Calculated properties

HSE predicts that an atomically thin sheet of GeTe (germanium(II) telluride) in R-3m, rhombohedral (thickness 1 layer) has a VBM depth below vacuum of 4.55 eV.
HLE17 predicts that the (10-10) surface of LuAgTe2 in P-3m1 (11.1 Å film) has a VBM depth below vacuum of 6.42 eV.